## α-Al<sub>2</sub>O<sub>3</sub> [R-3c], aluminum-site chromium (CrAl), charge 0, spin 3/2, about C3 symmetry, nucleus: Al with 6 O at 1.85 to 1.98 Å, 3.53 Å from the atom with the most spin, mean of 3 alike
DD-PBE0 on HSE06 geometries results
remark: the isotropic part lacks core polarization
²⁷Al Fermi contact coupling A<sub>iso</sub>: 2.05 MHz
²⁷Al dipolar hyperfine coupling b (A<sub>∥</sub> = a<sub>iso</sub> + 2b): 0.58 MHz

## AlN, aluminum–nitrogen divacancy (VAl–VN), charge +1, spin 1/2, about C1 symmetry, nucleus: Al with 4 N at 1.86 to 1.89 Å, 1.86 Å from the atom with the most spin
DD-PBE0 on HSE06 geometries results
remark: the isotropic part lacks core polarization
²⁷Al Fermi contact coupling A<sub>iso</sub>: -28.9 MHz
²⁷Al dipolar hyperfine coupling b (A<sub>∥</sub> = a<sub>iso</sub> + 2b): 1.44 MHz